Task: estimate the PET-OMat-S (machine-learned potential) result for the (110) surface plane of Fe-W compound FeW$_3$ [Fm$\bar{3}$m] (4.4 Å thick film).
Answer: surface energy 2.62 J/m2